Simulation summary

r2SCAN+U shifted to the HSE06 gap predicts that trigonal RhNiCsF6 (No. 149) has a refractive index at 589 nm (across c) of 1.55 and a refractive index at 589 nm (along c) of 1.52.
r2SCAN shifted to the HSE06 gap predicts that triclinic PbK4O4 (No. 2) has a refractive index at 589 nm (at 50° from c) of 1.79, a refractive index at 589 nm (at 9° from b) of 1.81 and a refractive index at 589 nm (at 43° from a) of 1.85.
r2SCAN+rVV10 shifted to the HSE06 gap predicts that LaGaI4 (C2/m) has a refractive index at 589 nm (nearly perpendicular to the bc plane) of 2.27, a refractive index at 589 nm (along b) of 2.39 and a refractive index at 589 nm (at 4° from c) of 2.50.
r2SCAN shifted to the HSE06 gap gives rhombohedral HfHgF6 (No. 148) a refractive index at 589 nm (across c) of 1.53 and a refractive index at 589 nm (along c) of 1.55.
r2SCAN shifted to the HSE06 gap predicts that RuSbAs (Pmn21) has a refractive index at 589 nm (along a) of 4.50, a refractive index at 589 nm (along b) of 4.94 and a refractive index at 589 nm (along c) of 4.88.
r2SCAN+U shifted to the HSE06 gap predicts that monoclinic Zn3Fe2Se6O18 (No. 14) has a refractive index at 589 nm (at 40° from c) of 1.92, a refractive index at 589 nm (along b) of 1.98 and a refractive index at 589 nm (at 33° from a) of 2.04.
r2SCAN+rVV10 shifted to the HSE06 gap predicts that triclinic GaC3H7S2 (No. 2) has a refractive index at 589 nm (at 22° from a) of 1.83, a refractive index at 589 nm (at 15° from b) of 1.91 and a refractive index at 589 nm (at 33° from c) of 1.95.
r2SCAN+rVV10 shifted to the HSE06 gap gives triclinic RuRbHCl6 (No. 2) a refractive index at 589 nm (at 3° from b) of 1.00, a refractive index at 589 nm (nearly perpendicular to the bc plane) of 2.16 and a refractive index at 589 nm (nearly perpendicular to the ab plane) of 2.36.